Computed values

We ran MACE-MPA-0 (machine-learned potential) on Fe3Ni2Co3Ga2 (P4mm, tetragonal) and found that its volume is 11.9 Å³/atom.